- Ga vacancy (V_Ga) near the heterojunction of pseudomorphic Al0.25Ga0.75N with GaN(0001), 4.2 Å into the Al0.25Ga0.75N from interface 1, the Ga face, (0001), of GaN against Al0.25Ga0.75N, at a site bonded to 4 N: HSE06 (remark: one site in one model; a metastable level; a broken-symmetry spin state; this method missed its lab check) transition level above valence band of GaN (+1/0) 0.69 eV, transition level below conduction band of GaN (+1/0) 2.52 eV, transition level above valence band of Al0.25Ga0.75N (+1/0) 0.87 eV, transition level below conduction band of Al0.25Ga0.75N (+1/0) 2.84 eV
- Zn_Ta in a-Ru50Ta50, mean over sites: r²SCAN (remark: a learned potential made the glass) Bader charge of Zn 0.03 e, Bader volume of Zn 13.2 Å³, magnetic moment of Zn 0 μB, distance from Zn to its nearest atom 2.64 Å
- diffusion of the interstitial C along the coincidence interface of IrAl(110) with Ta-terminated WC-type TaN(0001), matched at 9:16 surface cells, rotated by 5.9°, TaN strained by -0.4% and -4.2%: r²SCAN (remark: this method missed its lab check; an idealized interface) segregation energy from the same defect in bulk IrAl (negative if bound) -4.21 eV
- zinc-blende GaAs (F-43m), interstitial Rh, net spin 1 μB at charge 0 and 0 μB at charge -1: r²SCAN (remark: one vibration describes it poorly; such barriers missed their lab check, and real ones can be far lower) classical capture barrier from the configuration-coordinate curves (electron capture at charge 0) 0.03 eV, Marcus capture barrier (electron capture at charge 0) 0.01 eV
- N on O's site with added H near the interface of amorphous Al2O3 on ZnO(11-20), 2.3 Å into the ZnO from interface 1: HISS (remark: one site in one model; the passivant doesn't stay bonded at the defect; an unsure charge correction; the same calculation in HSE06 missed its lab check) transition level above valence band of ZnO (+4/+3) 0.73 eV
- Si(100)-(2×1), with one F on each dimer atom, one impact of a neutral 25 eV Ne atom, incident along the normal, on a line that passes 1.31 Å from Si 2.5 Å below the top and 0.63 Å from Si 3.9 Å below the top, slab at 0 K, depths below the host's highest atom, negative above it: r2SCAN molecular dynamics (remark: one trajectory, not a mean) depth of the projectile (at 0.8 fs) -3.44 Å, depth of the projectile (at 5 fs) -2.79 Å, depth of the projectile (at 9.3 fs) -2.14 Å, depth of the projectile (at 13.5 fs) -1.49 Å, depth of the projectile (at 17.7 fs) -0.84 Å, depth of the projectile (at 22 fs) -0.19 Å
- the reaction SiH4* → SiH3* + H* on Co/Si-terminated CoSi(100) precovered with 13.7 Si per nm², 1.17 nm² cell: RPBE//rev-vdW-DF2 (remark: not checked against measurements) reaction energy (each species adsorbed separately) -1.21 eV
- amorphous Ga-Zn oxide (Ga:Zn = 2:1), O atom (bonded to 3 Ga at 1.84 to 1.91 Å), defect-free, quenched sample 8: HSE06 on r2SCAN geometries (remark: such values missed their lab check; a learned potential made the glass) quadrupole coupling C_Q of ¹⁷O 5.35 MHz
- Al1 N1, vanadium replacing Al, net spin 0 μB at charge +2 and 1 μB at charge +1: DD-r2SCAN mass-weighted displacement ΔQ between the charge states (+2/+1) 0.88 amu^½ Å, largest displacement of an atom between the charge states (+2/+1) 0.08 Å
- a-InGaZnO4, O atom (neighbours In at 2.06 Å (which has 4 O), In at 2.07 Å (4 O), In at 2.17 Å (6 O); 2.48 Å from the defect) at an O vacancy (charge +2; the missing O was bonded to 3 In; nearest metals In at 2.1 Å, In at 2.2 Å, In at 2.4 Å, Ga at 3.2 Å and In at 3.3 Å), 1 eV broadening, energy scale calibrated to ZnO's measured peak: r2SCAN with half a core hole (remark: not checked against measurements; a learned potential made the glass) peak cross-section of the O K-edge absorption (1st of 3 peaks) 1.06 Mb, peak cross-section of the O K-edge absorption (2nd of 3 peaks) 0.83 Mb, peak cross-section of the O K-edge absorption (3rd of 3 peaks) 0.61 Mb
- bixbyite In2O3 (No. 206), Ni interstitial defect, charge +2, 2 unpaired electrons, no free-carrier scattering, 1e20 defects/cm³: r2SCAN + T-matrix and Boltzmann transport (remark: this method missed its lab check on dopants that give free carriers; the defect's scattering is probably a little low; leaves out scattering by the defect's spin or reorientation) mean phonon-defect scattering rate from the force-constant change alone (0.5 THz) 0.028 ns⁻¹, mean phonon-defect scattering rate from the force-constant change alone (1 THz) 0.52 ns⁻¹, mean phonon-defect scattering rate from the force-constant change alone (1.5 THz) 3.3 ns⁻¹, mean phonon-defect scattering rate from the force-constant change alone (2 THz) 14 ns⁻¹, mean phonon-defect scattering rate from the force-constant change alone (3 THz) 71 ns⁻¹, mean phonon-defect scattering rate from the force-constant change alone (4 THz) 96 ns⁻¹
- a-In–Ga–Zn–O with cation ratio In:Ga:Zn = 10:1:1, In atom (bonded to 5 O; 3.14 Å from the defect) at interstitial H (charge +1; as a hydroxyl; nearest metals In at 2.7 Å, In at 2.7 Å, In at 2.9 Å, Zn at 3.1 Å and In at 3.1 Å): HSE06 on r2SCAN geometries (remark: such values missed their lab check, which had only other elements; a learned potential made the glass) quadrupole coupling C_Q of ¹¹⁵In 162 MHz
- reaction SiH3N(CH3)2* → SiH2N(CH3)2* + H* on Si-terminated PtSi(011) (axes b < a < c) precovered with 3.8 CH3 per nm², 1.58 nm² cell: rev-vdW-DF2 (remark: this method missed its lab check on clean surfaces' barriers) activation barrier from the adsorbed reactant 0.40 eV, energy of the transition state less that on the clean surface, both relative to the gas 0.41 eV
- gaseous IrCl(CO), name: carbonylchloroiridium: G0W0@ωB97X-D3(BJ)//ωB97X-D3(BJ) (remark: not checked against measurements) binding energy of occupied level 1 (counted from the highest, with levels of like energy grouped) 9.8 eV, binding energy of occupied level 2 (counted from the highest, with levels of like energy grouped) 10.1 eV, binding energy of occupied level 3 (counted from the highest, with levels of like energy grouped) 10.1 eV, binding energy of occupied level 4 (counted from the highest, with levels of like energy grouped) 10.9 eV, binding energy of occupied level 5 (counted from the highest, with levels of like energy grouped) 11.3 eV, binding energy of occupied level 6 (counted from the highest, with levels of like energy grouped) 11.9 eV
- C-doped AlSb (F-43m, 5.4×10²⁰ cm⁻³, 3.12% of Al sites substituted), periodic array of neutral dopants, at the undoped r2SCAN+rVV10 lattice, no spin-orbit coupling: LAK on r2SCAN geometries (remark: not checked against measurements) calculated mean energy of the minority-spin impurity band in the gap (above the valence band edge) 0.95 eV, calculated bottom of the minority-spin impurity band in the gap (above the valence band edge) 0.58 eV, calculated top of the minority-spin impurity band in the gap (above the valence band edge) 1.05 eV, filling of the minority-spin impurity band in the gap 6 %, share on C of the minority-spin impurity band in the gap 16 %, share on C's neighbors of the minority-spin impurity band in the gap 47 %
- perovskite (SrHfO3)_8 containing 4 substitutional Sn at Hf positions, one quasi-random cell, stress-free, space group P-1, pseudocubic axes a ≤ b ≤ c: LDA (remark: the same calculation in PBEsol on the r2SCAN+rVV10 structure missed its lab check) optical permittivity along a 4.32, optical permittivity along b 4.35, optical permittivity along c 4.35